Simulation summary

| crystal | space group | system | method | remark | result |
|---|---|---|---|---|---|
| monoclinic ZrO2 | P21/c | Cl on O's site next to interstitial H, charge +1, spin 1/2, on the O site with 3 Zr at a mean 2.09 Å, about C1 symmetry, nucleus: Zr with 6 O at 2.11 to 2.27 Å and 1 Cl at 2.44 Å, with the most spin | DD-PBE0 on HSE06 geometries | this charge is never the stable one | net spin on the atom (in its Voronoi cell) 0.435 electrons |
| hafnon (HfSiO4) | - | Si_Hf–V_Hf complex, charge 0, spin 1, about C1 symmetry, nucleus: Hf with 8 O at 1.99 to 2.37 Å, 2.37 Å from the atom with the most spin | HSE06 | - | net spin on the atom (in its Voronoi cell) -0.009 electrons; net p spin on the atom (in its PAW sphere) -0.001 electrons; net d spin on the atom (in its PAW sphere) -0.008 electrons |
| wurtzite GaN | P63mc | In on Ga's site next to Mn on Ga's site, charge -1, spin 5/2, about Cs symmetry, nucleus: Mn with 4 N at 2.06 to 2.07 Å, part of the defect and with the most spin | HSE06 | - | net spin on the atom (in its Voronoi cell) 4.557 electrons; net s spin on the atom (in its PAW sphere) 0.028 electrons; net p spin on the atom (in its PAW sphere) 0.073 electrons; net d spin on the atom (in its PAW sphere) 4.293 electrons |
| cassiterite (SnO2) | - | In_Sn center, charge +1, spin 1, about C2v symmetry, nucleus: Sn with 6 O at 2.01 to 2.18 Å, 2.18 Å from the atom with the most spin, mean of 2 alike | r2SCAN on HSE06 geometries | - | net spin on the atom (in its Voronoi cell) -0.007 electrons |